First-principles data

Calculations on ordered Ba₀.₅Sr₀.₅Si₂ (space group C222₁, orthorhombic) with r2SCAN yield a K/μ of 1.60, a longitudinal acoustic velocity of 5.38 km s⁻¹, a transverse elastic wave velocity v_t of 3.14 km s⁻¹, an average sound velocity of 3.48 km s⁻¹, a Debye temperature θ_D of 358 K and a theoretical minimum κ_L of 0.77 W/(m K). Calculations on C6H7K2NO9S (space group P-1) with r2SCAN+rVV10 yield a formation enthalpy of -0.86 eV/atom. Calculations on SnBaRb₂Se₄ (space group I4̄2m, tetragonal) with r2SCAN+SOC yield a r²SCAN bandgap including SOC of 2.22 eV. Calculations on MgCdZn2S4 (space group I-42m) with r2SCAN yield a magnitude of the S quadrupole coupling constant of 7.13 MHz and a highest ν_NQR(S) of 3.63 MHz. With r2SCAN, we obtain for V₄BC₂ (space group Cmcm, orthorhombic) a reflectance (λ = 450 nm) of 46 %, a reflectance (λ = 550 nm) of 53 %, a reflectance (λ = 633 nm) of 56 % and a reflectance (λ = 650 nm) of 56 %. Calculations on VK₃O₃Se (space group R3c, rhombohedral) with r2SCAN yield an electron effective mass m_n* (density of states) of 13 m_0, a N_C (300 K) of 1.1e+21 per cm³, an energy separation between the two lowest conduction bands of 0.00 eV, a hole mass of 21 m_0, a hole DOS mass m_dh of 25 m_0 and an effective density of states in the valence band at room temperature of 3.2e+21 per cm³. With r2SCAN, we obtain for PuInK₂O₆ (space group Fm3̄m, cubic) an electron effective mass m_n* (density of states) of 24 m_0, a N_C (300 K) of 2.9e+21 per cm³, an energy separation to the next conduction band of the same spin of 0.00 eV, a hole mass of 2.9 m_0, a hole DOS mass m_dh of 5.8 m_0 and an effective density of states in the valence band at room temperature of 3.5e+20 per cm³. With r2SCAN+rVV10 shifted to the HSE06 gap, we obtain for HoPm₂Na₃Se₆ (space group C2/m, monoclinic) (remark: 4f levels left out) a direct-transition absorption onset at α = 1 × 10⁴ cm⁻¹ of 3.40 eV, a calculated absorption edge offset above E_g of 0.85 eV, a direct-transition absorption onset at α = 10 × 10⁴ cm⁻¹ of 3.48 eV, a direct optical absorption coefficient α at λ = 589 nm of 0.00 per μm and a η_max of an ideal 0.5 μm thick solar cell (direct transitions only) of 1.4 %.